Calculated properties

r2SCAN with semicore states gives an O atom (bonded to 1 In, 1 Ga and 1 Zn at 1.83 to 2.04 Å) in InGaZnO4 in a low-density amorphous state at 5.24 g/cm³ (defect-free, quenched sample 8) (remark: such values missed their lab check; a learned potential made the glass) a C_Q (e²qQ/h) of ¹⁷O of 6.06 MHz.